{"formula": "CH3C(CH)O adsorbate on Ir(211)", "xc": "rev-vdW-DF2", "remark": "this method missed its lab check", "reaction energy to form it from the gases CH4, H2O and H2 [eV]": 1.79}
{"formula": "interstitial water molecule (undissociated or as an OH pair) in a-Ga2O3", "case": "at a site beside a void where it rests at charge 0 as two hydroxyls, with O bonded to Ga at 1.88 Å, Ga at 1.95 Å, and O bonded to Ga at 1.99 Å, Ga at 2.03 Å, Fermi level at the conduction band minimum, against water vapour", "xc": "DD-PBE0", "remark": "a learned potential made the glass; not checked against measurements, and a related check on crystals missed; without dispersion; one site in one model; includes a lasting rearrangement of the glass", "defect formation energy, q = 0 [eV]": -0.70}
{"formula": "oxygen interstitial defect in a-In-Zn-O, In/Zn = 1/3", "case": "at a site where it rests at charge 0 as a peroxide ion, with O bonded to Zn at 2.08 Å, In at 2.27 Å, and O bonded to Zn at 2.02 Å, Zn at 2.02 Å, Zn at 2.05 Å, Fermi level at the conduction band minimum, against ½O2", "xc": "HSE06", "remark": "a learned potential made the glass; not checked against measurements, and a related check on crystals missed; one site in one model", "defect formation energy, q = 0 [eV]": 1.01}
{"formula": "oxygen interstitial defect in a-In-Zn-O, In/Zn = 1/1", "case": "at a site where it rests at charge 0 as a peroxide ion, with O bonded to Zn at 2.16 Å, In at 2.18 Å, In at 2.30 Å, and O bonded to Zn at 2.16 Å, In at 2.16 Å, In at 2.39 Å, Fermi level at the conduction band minimum, against ½O2", "xc": "HISS", "remark": "a learned potential made the glass; not checked against measurements, and a related check on crystals missed; one site in one model", "defect formation energy, q = 0 [eV]": 0.87, "defect formation energy, q = -2 [eV]": -1.32}
{"formula": "an interstitial N2 molecule in amorphous In-Ga oxide (In:Ga = 3:1)", "case": "at a site beside a void where it rests at charge 0 as an N2 molecule, with N bonded to no metal, and N bonded to no metal, Fermi level at the conduction band minimum, against N2 gas", "xc": "HSE06 (relaxed in HSE06)", "remark": "a learned potential made the glass; not checked against measurements; without dispersion; one site in one model", "defect formation energy, q = 0 [eV]": 1.52}
{"formula": "oxygen interstitial defect in a-In-Zn-O, In/Zn = 5/1", "case": "at a site where it rests at charge 0 as a peroxide ion, with O bonded to In at 2.19 Å, In at 2.26 Å, In at 2.37 Å, and O bonded to In at 2.18 Å, Zn at 2.20 Å, In at 2.23 Å, Fermi level at the conduction band minimum, against ½O2", "xc": "HSE06 (relaxed in HSE06)", "remark": "a learned potential made the glass; not checked against measurements, and a related check on crystals missed; one site in one model", "defect formation energy, q = 0 [eV]": 0.64, "defect formation energy, q = -2 [eV]": -0.45}
{"formula": "N on O's site in amorphous In-Ga oxide (In:Ga = 1:1)", "case": "mean over 5 sites with 2 In + 2 Ga around the defect's anion, Fermi level at the conduction band minimum, against ½N2 and ½O2", "xc": "HSE06", "remark": "a learned potential made the glass; not checked against measurements, and a related check on crystals missed", "defect formation energy, q = -1 [eV]": 3.75}
{"formula": "N on O's site in amorphous Ga-Zn oxide (Ga:Zn = 5:1)", "case": "at an O site originally bonded to Ga at 1.86 Å, Ga at 1.89 Å, Ga at 1.98 Å, Fermi level at the conduction band minimum, against ½N2 and ½O2", "xc": "HISS", "remark": "a learned potential made the glass; not checked against measurements, and a related check on crystals missed; a single hole may be bound too weakly; one site in one model; may include the glass's own relaxation", "defect formation energy, q = 0 [eV]": 4.49}
{"formula": "Ti(C2H5)CpCl2 adsorbed on Al-terminated γ-TiAl(110)", "xc": "RPBE//rev-vdW-DF2", "remark": "the same calculation in rev-vdW-DF2 missed its lab check", "ΔE_form (ref. Ti(s), CH4(g), HCl(g), H2(g)) [eV]": 5.28}
{"formula": "Mo(CH3C(O)CC(CH3)O)(acac)2 adsorbed on Mo(110)", "case": "acac: acetylacetonate", "xc": "rev-vdW-DF2", "remark": "this method missed its lab check; some starts fell apart, so it may be short-lived", "ΔE_form (ref. Mo(s), CH4(g), H2O(g), H2(g)) [eV]": 9.11}
{"formula": "atomic Rh bound to the nitrogen-modified Rh(111) surface (6.0 N adatoms per nm²)", "case": "cell cross-section 1.01 nm^2", "xc": "r2SCAN+rVV10//rev-vdW-DF2", "remark": "the same calculation in rev-vdW-DF2 missed its lab check on clean surfaces; the layer has a lower arrangement that the search missed; the slab's lower magnetic state isn't used", "formation energy with solid elemental Rh as reference [eV]": 1.14, "change in adsorption energy relative to the clean surface (positive = weaker binding) [eV]": -0.48}
{"formula": "interstitial H near the Si4O5N2/Si(001) interface", "case": "1.3 Å into the Si from interface 1, bonded to 1 Si at charge +1, bonded to 1 Si at charge -1, Fermi level at the VBM of Si, against H2 molecules", "xc": "HSE06", "remark": "one site in one model; includes a wider rearrangement of the stack; its depth differs with its charge; not checked against measurements", "formation energy (q = +1) [eV]": -0.14}
{"formula": "CH adsorbed on the Si-terminated CoSi2(111) surface precovered with 13.5 Si atoms/nm²", "case": "cell cross-section 1.12 nm^2", "xc": "r2SCAN+rVV10//rev-vdW-DF2", "remark": "the same calculation in rev-vdW-DF2 missed its lab check on clean surfaces", "ΔE_form (ref. CH4(g) and H2(g)) [eV]": 0.79, "change in adsorption energy relative to the clean surface (positive = weaker binding) [eV]": -1.11}
{"formula": "Mo((CH3)3CN)(NH3) adsorbed on Mo/N-terminated β-Mo2N(001)", "xc": "optB88-vdW//rev-vdW-DF2", "remark": "the same calculation in rev-vdW-DF2 missed its lab check", "ΔE_form (ref. Mo(s), CH4(g), NH3(g), H2(g)) [eV]": 1.65}
{"formula": "CH2C(C)N adsorbed on the Al-terminated Al3Ta(110) surface", "xc": "RPBE//rev-vdW-DF2", "remark": "the same calculation in rev-vdW-DF2 missed its lab check", "reaction energy to form it from the gases CH4, NH3 and H2 [eV]": 5.05}
{"formula": "Ru(EtCp) adsorbed on Ru(10-11)", "xc": "rev-vdW-DF2", "remark": "this method missed its lab check", "formation energy w.r.t. Ru(s) + CH4(g) + H2(g) [eV]": 5.20}
{"formula": "Ni(acac) adsorbed on Ni/Si-terminated NiSi(111)", "case": "acac: acetylacetonate", "xc": "optB88-vdW//rev-vdW-DF2", "remark": "the same calculation in rev-vdW-DF2 missed its lab check", "ΔE_form (ref. Ni(s), CH4(g), H2O(g), H2(g)) [eV]": 2.80}
{"formula": "Co(Me-amd) adsorbed on Co(0001)", "case": "Me-amd: N,N'-dimethylacetamidinate", "xc": "optB88-vdW//rev-vdW-DF2", "remark": "the same calculation in rev-vdW-DF2 missed its lab check", "ΔE_form (ref. Co(s), CH4(g), NH3(g), H2(g)) [eV]": 3.98}
{"formula": "O vacancy holding one H in amorphous Ga-Zn oxide (Ga:Zn = 1:5)", "case": "site average, E_F at the conduction-band edge, referenced to ½O2 and ½H2", "xc": "DD-PBE0", "remark": "a learned potential made the glass; not checked against measurements; some of its traps are shallow in r2SCAN, and may ionise in a larger cell", "defect formation energy, q = -1 [eV]": 3.95}
{"formula": "SiICH3 adsorbate on the silicon-terminated (112) face of tetragonal-phase WSi2", "xc": "RPBE//rev-vdW-DF2", "remark": "the same calculation in rev-vdW-DF2 missed its lab check", "E_f (vs. CH4(g), SiH4(g), HI(g), H2(g)) [eV]": -0.58}
{"formula": "Cl_O in a-InGaZnO4 (cooling rate 3 K/ps)", "case": "in place of an O atom that had three Ga neighbors at 1.89, 1.89 and 1.92 Å, Fermi level at the bottom of the conduction band, with 1/2 Cl2 and 1/2 O2 as references", "xc": "DD-PBE0", "remark": "a learned potential made the glass; not checked against measurements; one site in one model; includes a lasting rearrangement of the glass", "defect formation energy, q = +1 [eV]": 1.97, "defect formation energy, q = -1 [eV]": 2.76}
{"formula": "SiH3SiH2 adsorbed on the CH3CH(CH3)O-precovered, Si-terminated C54-TiSi2(111) surface (4.4 CH3CH(CH3)O/nm²)", "case": "cell cross-section 1.36 nm^2", "xc": "optB88-vdW//rev-vdW-DF2", "remark": "the same calculation in rev-vdW-DF2 missed its lab check on clean surfaces; the surface itself rearranges; the layer rearranges into a higher form than its reference, and a lower one may exist; an adsorbed state may be short-lived; the layer has a lower arrangement that the search missed; the search may have missed a lower arrangement of the layer", "ΔE_form (ref. SiH4(g) and H2(g)) [eV]": 0.65, "change in adsorption energy relative to the clean surface (positive = weaker binding) [eV]": 1.13}
{"formula": "F on O's site in amorphous In-Ga-Zn oxide (In:Ga:Zn = 2:3:1)", "case": "at an O site originally bonded to Ga at 1.83 Å, In at 2.01 Å, In at 2.33 Å, Fermi level at the conduction band minimum, against ½F2 and ½O2", "xc": "HISS", "remark": "a learned potential made the glass; not checked against measurements; one site in one model; the ion has left its site, so it's more like an interstitial near a neutral vacancy", "defect formation energy, q = -1 [eV]": -0.81}
{"formula": "one added water molecule (whole or as two hydroxyls) in amorphous In-Ga oxide (In:Ga = 2:1)", "case": "at a site beside a void where it rests at charge 0 as a whole molecule, with O bonded to In at 2.39 Å, Fermi level at the conduction band minimum, against water vapour", "xc": "r2SCAN", "remark": "a learned potential made the glass; not checked against measurements, and a related check on crystals missed; without dispersion; one site in one model", "defect formation energy, q = 0 [eV]": -0.69}